Computed values

| Compound | Symmetry | Theory | Remark | Result |
|---|---|---|---|---|
| BiCrF6 | R-3 | r2SCAN | - | formation energy from the elements -2.82 eV atom⁻¹ |
| Ge6SSe3Te2 | Pmm2 | LDA | - | atomic volume 22.6 Å³ per atom |
| B3O6Sb | C2 | LDA | - | atomic volume 10.4 Å³ per atom |
| Li3Zn | I4/mmm | PBEsol | without LO-TO splitting | highest optical phonon frequency at Γ 401 1/cm |